Simulation summary

| crystal | symmetry | case | method | remark | result |
|---|---|---|---|---|---|
| (11-20)-oriented rhombohedral Al<sub>2</sub>NP surface | R3m | thickness t = 3.5 Å | HSE | - | ionisation energy 6.47 eV |
| Ga2Al2PNSb2 | P2 | - | MACE-MPA-0 (machine-learned potential) | doubtful: the cell and its end members may not have kept one structure | alloy formation enthalpy from the P2221 parent compounds GaAlPSb and GaAlNSb 49.57 meV atom⁻¹ |
| rhombohedral CrF<sub>3</sub> (chromium(III) fluoride) | R-3c | neutral vacant F site, simulation box of 32 atoms | r²SCAN | - | total spin magnetic moment of the cell 25 Bohr magnetons; maximum site-projected spin moment 2.673 Bohr magnetons |
| (0001)-oriented D019 WCo<sub>3</sub> surface | P6<sub>3</sub>/mmc | thickness t = 6.1 Å | GGA-PBE | - | ⟨d<sub>NN</sub>⟩ 2.480 Å; film thickness t from the outermost nuclear positions 4.049 Å; minimum atomic pair distance r<sub>min</sub> 2.462 Å |
| rhombohedral Fe<sub>3</sub>Ni<sub>2</sub> | R-3m | - | GGA-PBEsol | - | calculated E<sub>g</sub> 0.00 eV |
| tetragonal ordered Hf<sub>0.25</sub>Zr<sub>0.75</sub>N | I4/mmm | neutral C in an interstitial position, simulation box of 32 atoms | GGA-PBE | - | electronic DOS in a window of about ±0.4 eV centered on the Fermi energy 0.299 states/eV per atom |
| (11-20)-oriented trigonal ordered Cd<sub>0.5</sub>Hg<sub>0.5</sub>S surface | P3m1 | thickness t = 6.3 Å | r²SCAN | doubtful: it includes the strain energy of another functional's geometry | surface energy 0.33 J/m2 |
| Ru2Cl3Br3 | Pm | - | PBE+D3(BJ) | doubtful | electronic DOS in a window of about ±0.4 eV centered on the Fermi energy 0.576 states/eV per atom |
| rhombohedral ordered Cs<sub>0.5</sub>Rb<sub>0.5</sub>H | R-3m | neutral vacant Cs site, 28-atom cell, chemical potentials of the pure elements | DFT-LDA | - | formation energy E<sub>f</sub> 2.85 eV |
| InGa2Se3 | P3m1 | neutral In vacancy (site 2 of 2), 36-atom cell, from the pure elements | PBE+D3(BJ) | - | formation energy E<sub>f</sub> 2.29 eV |
| hexagonal InGa<sub>2</sub>N<sub>3</sub> | P6<sub>3</sub>mc | Mg substitutional on Ga (site 1 of 2), 1 out of 12 | revPBE | - | calculated largest energy gap near the Fermi level 0.727 eV; calculated energy separation between the highest filled and lowest empty states 0.000 eV |
| tetragonal NaFeAs (sodium iron arsenide) | P4/nmm | (100) slab, thickness t = 9.7 Å | SCAN | doubtful | electronic DOS in a window of about ±0.2 eV centered on the Fermi energy 0.794 states/eV per atom |